CaC2-type SrC2, (110) surface, film thickness 8.7 Å by HSE06@PBE -> E_vac − E_CBM 2.46 eV
GaAlInN3 (No. 25), neutral V_In defect (site 2 of 2), supercell size: 24 atoms by DFT (PBE) -> theoretical largest gap near EF 0.359 eV, theoretical energy of the lowest unoccupied state relative to the highest occupied state 0.148 eV